| Formula | Case | Method | Remark | Solute segregation energy to the free Ir fracture surface relative to a substitutional site in bulk Ir (negative if bound) [eV] |
|---|---|---|---|---|
| Si at the Ir(111)/TaN(0001) coincidence interface with N-terminated WC-type TaN | one solute atom per 1.02 nm², matched at 16:13 surface cells, rotated by 13.9°, TaN strained by 2.7% and 2.7% | r2SCAN | not checked against measurements; an idealized interface, with no sites tried inside the TaN; the fracture surfaces are metastable | -1.35 |